First-principles data

| crystal | case | theory | remark | result |
|---|---|---|---|---|
| polar orthorhombic (Pca21) HfO2 with Y on 3.12% of the cation sites and Nb on 3.12% of the cation sites | stress-free, one quasi-random Hf30YNbO64 cell, single domain, axis 1 the long one and 3 along the polarization as counted from fluorite | LDA | not checked against measurements | e33 -1.49 C m⁻²; e31 -1.34 C m⁻²; e32 -1.38 C m⁻²; e15 -0.17 C m⁻²; e24 0.73 C m⁻² |
| wurtzite AlN with Mg on 12.5% of the cation sites and Hf on 12.5% of the cation sites | stress-free, one quasi-random Al36Mg6Hf6N48 cell, single domain | r2SCAN | not checked against measurements | e33 2.34 C m⁻²; e31 -0.72 C m⁻²; e15 -0.25 C m⁻²; thin-film piezoelectric stress constant e31,f (clamped) -1.84 C m⁻² |
| vacancy-compensated Ba-doped Pca2₁ Hf0.5Zr0.5O2, Ba on 3.12% of cation sites and vacancies on 1.56% of O sites | (001) film at +1% biaxial strain, one quasi-random Zr16Hf15BaO63 cell, single domain, axis 1 the long one and 3 along the polarization as counted from fluorite | LDA | not checked against measurements | e33 -1.88 C m⁻²; e31 -1.62 C m⁻²; e32 -1.75 C m⁻²; e15 -0.29 C m⁻²; e24 0.59 C m⁻² |
| wurtzite-structure GaN containing 12.5 at.% strontium and 12.5 at.% hafnium relative to total cations | stress-free, one quasi-random Ga36Sr6Hf6N48 cell, single domain | LDA | not checked against measurements | e33 1.01 C m⁻²; e31 -0.47 C m⁻²; e15 -0.32 C m⁻²; thin-film piezoelectric stress constant e31,f (clamped) -0.90 C m⁻² |
| wurtzite ZnO with Al on 12.5% of the cation sites and compensating vacancies on 6.25% of the cation sites | stress-free, one quasi-random Zn39Al6O48 cell, single domain | r2SCAN | not checked against measurements | e33 1.27 C m⁻²; e31 -0.62 C m⁻²; e15 -0.45 C m⁻²; thin-film piezoelectric stress constant e31,f (clamped) -1.24 C m⁻² |
| w-Al0.83Sc0.17N:La with La at 16.7% of cation sites | stress-free, one quasi-random Al32Sc8La8N48 cell, single domain | HSE06 | not checked against measurements | e33 1.88 C m⁻²; e31 -0.58 C m⁻²; e15 -0.51 C m⁻²; thin-film piezoelectric stress constant e31,f (clamped) -1.47 C m⁻² |
| Pca2_1 Hf0.5Zr0.5O2:(Gd,Ga) with 6.25% Gd and 6.25% Ga on the cation sublattice and 3.12% charge-compensating V_O on the O sublattice | stress-free, one quasi-random Hf14Zr14Gd2Ga2O62 cell, single domain, axis 1 the long one and 3 along the polarization as counted from fluorite | r²SCAN+rVV10 | not checked against measurements | e33 -1.55 C m⁻²; e31 -0.91 C m⁻²; e32 -1.41 C m⁻²; e15 0.00 C m⁻²; e24 0.68 C m⁻² |
| polar orthorhombic (Pca21) Hf0.5Zr0.5O2 | (111) film at +2% biaxial strain, one quasi-random Hf16Zr16O64 cell, single domain, axis 1 the long one and 3 along the polarization as counted from fluorite | r²SCAN+rVV10 | not checked against measurements | e33 -1.49 C m⁻²; e31 -2.49 C m⁻²; e32 -1.86 C m⁻²; e15 -0.41 C m⁻²; e24 0.69 C m⁻² |